DFT results

r2SCAN meta-GGA run on NaAuP2 in C2/c, 197Au Mössbauer spectrum finished: QS(Au) = -7.54 mm/s, electric field gradient Vzz at Au = -71.0 ×10²¹ V/m², Au quadrupolar asymmetry parameter ηQ = 0.11